Computed values

According to GGA-PBEsol, rhombohedral GaIn3LuN5 (R3m) (remark: doubtful: the gap is so narrow that the bands may be inverted) has a harmonic mean of the directional hole effective masses of 0.478 m_0.